{"formula": "amorphous SiO2 surface at a coverage of 4.1 OH per nm²", "case": "Si atom (in C2H7NSi; bonded to H and N, and to 2 O of the surface) of the adsorbed product of the step O-H* + O-SiH(NMe2)2* → (O)2SiH(NMe2)* + HNMe2 (earlier: SiH(NMe2)3 binds at O-H and loses NMe2 as HNMe2), adsorbed at an areal density of 0.69/nm²", "xc": "HSE06 ΔSCF on r2SCAN+rVV10 geometries", "remark": "not checked against measurements; one small patch, and a learned potential made the glass; the surface is metastable, as it has a lower form; the product may have lower forms", "core-level Si 2p3/2 binding-energy shift (relative to Si bonded to H and 3 N in gaseous SiH(NMe2)3) [eV]": 1.64}